Compound; Symmetry; Case; measured; Theory; Remark; Calculated band-gap energy [eV]
VRu2Cd; Fm-3m; at 10 GPa; -; HSE06; -; 0.00
hafnon (hafnium(IV) silicate); -; +1% (110) biaxial strain; unstrained HfSiO4 (amorphous): band gap 6.0 eV; r2SCAN0; -; 8.39
ordered AlP₀.₅Sb₀.₅; R3m; -1.2% (0001) biaxial strain; -; LC-ωPBE; -; 5.26
HfZrPtSe₆; P3m1; shear strain of +2.25% between the [112̄0] and [11̄00] directions; -; vdW-DF-cx; doubtful: the gap is so narrow that the bands may be crossed or inverted; 0.04